Q: What does PBE give for Cr1 Hf1 N4 Ti2 (Pmmm) (-2% biaxial strain in the (001) plane)?
A: The magnetic moment is 0.21 μB per atom.

Q: What does PBE give for B1 In1 P2 (P4̄m2) (+1% biaxial strain in the (001) plane) (remark: without LO-TO splitting)?
A: The highest zone-center phonon is 623 cm⁻¹.